MnCu3O4 in Fmmm, No. 69 by DFT-PBEsol -> magnetization M 0.43 μB/atom
WAl in P4/nmm, No. 129, (1 0 0) facet, thickness t = 13.0 Å by rev-vdW-DF2 -> electron work function 4.45 eV
BaPd3Ge in Imma, No. 74, Ga incorporated on the Ge sublattice (Ga(Ge)), 1 in every 6 substituted by DFT (r2SCAN) -> energy of substitution -0.05 eV
Mg2Zn3S5 in Imm2, No. 44 by DFT-PBEsol -> calculated bandgap energy 2.43 eV